DFT results

We ran r²SCAN on CrNpO8Tl2 (Cmmm) and found that its DOS effective mass md* of the conduction band is 13 m_e, its Nc at 300 K is 1.2e+21 per cm³, its energy separation to the next conduction band of the same spin is 0.31 eV, its effective mass (holes) is 3.3 m_e, its hole DOS mass mdh is 3.1 m_e and its valence band effective density of states Nv at 300 K is 1.4e+20 per cm³.